Simulation summary

- interstitial Co in amorphous La2O3, q = +3, average of the lowest-energy sites of the cells: r²SCAN (remark: this method missed its lab check; a learned potential made the glass; charge or spin leaves the guest in some cells; an electronic state is unsure) NN distance around Co 1.77 angstrom
- an extra Co atom in amorphous Zr2Al2O7, charge +2, mean over cells' lowest sites: r²SCAN (remark: this method missed its lab check; a learned potential made the glass) NN distance around Co 1.96 angstrom